Computed values

At the PBEsol level, the (001) surface of β-FeB (Pnma) (6.0 Å film) (remark: doubtful: it includes the strain energy of another functional's geometry) shows a γ_surf of 3.5 J m⁻².